compound, case, theory, remark, calculated Eg (counting any defect levels) [eV]
"gallium-doped Al₀.₆₇Sc₀.₃₃N, hexagonal BN-like polymorph with planarity enforced, 16.7% cation-site doping", "epitaxially strained to the (0001) plane of the wurtzite phase at +1% biaxial strain, single Al₂₄Sc₁₆Ga₈N₄₈ SQS", HSE06 on r2SCAN+rVV10 geometries, this method missed its lab check, 2.71
t-phase ZrO₂ (P42/nmc) with 3.12% Cd (cation-site basis) and 1.56% compensating O vacancies (O-site basis), "relaxed lattice parameters and positions (zero stress), one Zr₃₁CdO₆₃ SQS, no configurational averaging", HSE06, not checked against measurements, 5.18